Crystal; Case; Theory; Eckart tunneling factor at the highest transition state (100 °C); Eckart tunneling factor at the highest transition state (200 °C); Eckart tunneling factor at the highest transition state (300 °C); Eckart tunneling factor at the highest transition state (400 °C)
gas-phase ligand exchange Co(Me-amd)2 + Al(CH3)3 → Co(Me-amd)(CH3) + Al(Me-amd)(CH3)2; Me-amd: N,N'-dimethylacetamidinate; ωB97M-V//ωB97X-D3(BJ); 1; 1; 1; 1
vapor-phase conversion of Co(CH₂CHCH₂)(CO)₂ into CoH(CH₂CHCH₂)(CH₃O)(CO)₂ via CH₃OH oxidative addition; -; ωB97M-V//ωB97X-D3(BJ); 1.9; 1.5; 1.3; 1.2
the gas-phase ligand exchange Ti(CH3)Cl3 + SiH3N(CH3)2 → Ti(N(CH3)2)(CH3)Cl2 + SiH3Cl; -; ωB97M-V//ωB97X-D3(BJ); 1; 1; 1; 1
gas-phase ligand exchange ScCl3 + Si(CH3)3(N(CH3)2) → Sc(N(CH3)2)Cl2 + SiCl(CH3)3; -; ωB97M-V//ωB97X-D3(BJ); 1; 1; 1; 1